Task: estimate the r²SCAN result for the Cl-Ga pair (ClC–GaSi) in 4H-SiC (4H structure, charge state 0, at the silicon site coordinated by 4 C at 1.89 to 1.90 Å and the carbon site coordinated by 4 Si at 1.88 to 1.90 Å).
Answer: mean Bader charge on 3 C atoms at 2.4 Å from the defect centre -2.52 e, mean Bader charge on 2 Si atoms at 2.8 Å from the defect centre 2.75 e, atoms-in-molecules (AIM) charge of one silicon atom 3.1 Å from the defect's center 2.00 e, 3-atom average QTAIM charge for the lower-valued of 2 kinds of C site 3.3 Å from the defect centre -2.80 e, C Bader charge averaged over 2 atoms of the type with the higher signed value among 2 types 3.3 Å from the defect center -2.77 e and mean Bader charge on 3 Si atoms at 3.8 Å from the defect centre 2.78 e

Task: estimate the CCSD(T) with measured sublimation enthalpies result for the reaction 1/2 [Cu(Me-amd)]2(g) + 1/2 Al(CH3)3(g) → Cu(s) + 1/2 Al(Me-amd)(CH3)2(g) + 1/2 HMe-amd(g) + 1/4 C2H4(g) (HMe-amd: N,N'-dimethylacetamidine, Me-amd: N,N'-dimethylacetamidinate).
Answer: ΔH(298 K) of reaction -0.67 eV

Task: estimate the HSE06-D3(BJ)//r2SCAN+rVV10 result for the etch step (*Ge)(*Si)Si(OH)2 + H2O(g) + H2O(g) → (*Ge)Si(OH)3 + *SiH + H2O(g) (H2O breaking the Si-Si back bond, with a second H2O as the proton's relay; once the site has reacted with 1 H2O) on (100)-oriented Si0.5Ge0.5 with a 2×1 surface whose dimer atoms each carry one H (the Si whose 2.36 Å bond is severed, initially bonded to O (1.64, 1.65 Å), Si (2.36 Å) and Ge (2.41 Å), simulation cell of 1.22 nm²) (remark: r2SCAN+rVV10 missed its lab check on barriers; a lower path may exist; one random arrangement of the alloy; other bonds change too; the relay never takes the proton).
Answer: activation energy from the adsorbed state 1.49 eV, transition-state energy relative to the separated reactants 0.49 eV, backward barrier from the surface-bound products 2.46 eV and overall activation energy (maximum energy rise from any state to any later state, desorption included) 1.49 eV

Task: estimate the dielectric-dependent r2SCAN hybrid on r2SCAN geometries result for Cd_Ga substitutional defect at a 90° Shockley partial with Ga core in cubic GaSb (F-43m) (Burgers vector 1/6⟨112⟩, line along ⟨110⟩, glide plane (111), core structure: glide set, with the double-period reconstruction, one defect per 17.3 Å of line) (remark: the same calculation in r2SCAN missed its lab check in Si; includes the potential of a charged line, which depends on the cell; an electronic state is unsure).
Answer: defect–dislocation binding energy for q = -1, positive for attraction 0.17 eV

Q: What does r²SCAN give for an O atom (bonded to 2 Ga and 1 Zn; 3.09 Å from the defect) at an O vacancy (charge 0; the missing O was bonded to 3 Ga; nearest metals Ga at 2.2 Å, Ga at 2.3 Å, Ga at 2.3 Å, Zn at 2.8 Å and Ga at 3.1 Å) in amorphous indium gallium zinc oxide with an atomic ratio of In:Ga:Zn = 1:4:1 (remark: such values missed their lab check; a learned potential made the glass; includes a lasting rearrangement of the glass)?
A: The electric quadrupole coupling constant C_Q of the O-17 nucleus is -5.14 MHz and the quadrupolar asymmetry parameter ηQ is 0.86.

Task: estimate the RPBE result for B diffusion along the coincidence interface of W(001) with TiN(001) (matched at 8:9 surface cells, rotated by 45°, TiN strained by -0.2% and -0.2%) (remark: the same calculation in r2SCAN missed its lab check; an idealized interface).
Answer: interstitial B Em ∥ [010] 2.97 eV and interstitial B Em ∥ [-100] 2.97 eV

Q: What does TASK give for a Si vacancy near the interface of nitrided SiO2 on the polar faces of 4H-SiC (0.6 Å into the 4H-SiC from interface 1, the Si face, (0001), of 4H-SiC against nitrided SiO2, at a site bonded to 3 C + 1 N) (remark: one site in one model; a metastable level in HSE06; the defect moves or rebonds away from this site; a broken-symmetry spin state; the same calculation in HSE06 missed its lab check)?
A: The position of the +1/-1 charge transition level relative to the valence-band maximum of 4H-SiC is 1.14 eV and the position of the 0/-1 charge transition level relative to the valence-band maximum of 4H-SiC is 0.85 eV.

Q: What does HSE give for the C-vacancy pair (CAl–VAl) in alpha-Al2O3 (charge +2, spin 2, about C1 symmetry, nucleus: C with 3 O at 1.28 to 1.29 Å, part of the defect, 6.86 Å from the atom with the most spin) (remark: the ground state is unsure)?
A: The ¹³C hyperfine A-tensor eigenvalue closest to zero is -0.10 MHz, the ¹³C hyperfine principal value A2 (intermediate in magnitude) is -0.34 MHz, the largest-magnitude principal value of the ¹³C hyperfine tensor is 0.47 MHz and the core-polarization contribution to the ¹³C isotropic hyperfine coupling constant is 0.00 MHz.